DFT results

compound  system  method  remark  initial-state O 1s binding-energy shift (relative to its element's mean in the defect-free film) [eV]  initial-state O 1s binding-energy shift (relative to the same atom without the defect) [eV]
amorphous Ga2O3 (a-Ga2O3)  O atom (bonded to 3 Ga; 3.78 Å from the defect) at interstitial H (charge +1; as a hydroxyl; nearest metals Ga at 2.5 Å, Ga at 2.5 Å, Ga at 2.8 Å, Ga at 2.9 Å and Ga at 3.2 Å)  r²SCAN  not checked against measurements; a learned potential made the glass; includes a lasting rearrangement of the glass; without the cell's charged background, about 0.2 eV higher per unit of positive charge; with the core hole its sign may differ  0.39  0.00
Ga-Zn-O in the amorphous phase (Ga:Zn at. ratio 5:1)  O atom (bonded to 2 Ga and 1 Zn; 3.51 Å from the defect) at interstitial H (charge -1; as a hydroxyl; nearest metals Ga at 2.3 Å, Ga at 2.6 Å, Ga at 2.7 Å, Zn at 3.0 Å and Ga at 3.2 Å)  r²SCAN  not checked against measurements; a learned potential made the glass; metals trap two of the electrons; includes a lasting rearrangement of the glass; without the cell's charged background, about 0.2 eV higher per unit of positive charge; with the core hole its sign may differ  -0.60  -0.32